Computed values

CdAs2 (I4122) by r2SCAN+rVV10 => energy cost of the most favourable interchange of two atoms of different species 2.37 eV